DFT results

Calculations on Au_In in InP (charge state -2) with DFT-r2SCAN (remark: such values missed their lab check, which had only other elements; one k-point can split like atoms by about 0.3 eV) yield an initial-state P 2p binding-energy shift from the perfect crystal (mean over 4 atoms 2.4 Å from the defect's centre) of -0.64 eV and an initial-state In 3d binding-energy shift from the perfect crystal (mean over 11 atoms 4.1 Å from the defect's centre) of -0.58 eV.